DFT results

At the DFT-r2SCAN level, eta-W6Fe6C shows an absorption of a small sphere in water (400 to 700 nm) of 11 μm²/μm³ and an absorption of a small sphere in water (700 to 1350 nm) of 3.4 μm²/μm³.
At the DFT-r2SCAN level, tetragonal NiPdS2 [P-4m2] shows a computed band gap of 0.00 eV.